{"formula": "Y2CuSi2", "sg": "C2/m", "xc": "r2SCAN", "free-carrier plasma frequency [eV]": 2.35, "rms electron group velocity at EF [×10⁵ m/s]": 3.15, "product of resistivity and mean free path [×10⁻¹⁶ Ω m²]": 32.7, "smallest principal plasma frequency [eV]": 1.98, "plasma frequency along the direction where it is highest [eV]": 2.52, "best-axis ρλ [×10⁻¹⁶ Ω m²]": 28.1}